{"compound": "antiparallel SnSe2 homobilayer switching from AbC AcB to AbC BaC stacking by interlayer sliding", "system": "under -4% biaxial strain, stacking listed bottom to top, anions in uppercase", "method": "r2SCAN+rVV10", "remark": "not checked against measurements", "ideal interlayer shear strength [MPa]": 303, "C11 component of the monolayer's 2D stiffness tensor [N/m]": 95.9, "C12 component of the monolayer's 2D stiffness tensor [N/m]": 28.7}
{"compound": "ZB Al0.75Sc0.25N:Mg (Mg on 18.8% of cation sites, compensating V_N on 6.25% of N sites)", "system": "stress-free, Al27Sc12Mg9N45 SQS supercell, one configuration", "method": "HSE06 on r2SCAN+rVV10 geometries", "remark": "this method missed its lab check", "calculated bandgap energy (counting any defect levels) [eV]": 2.0}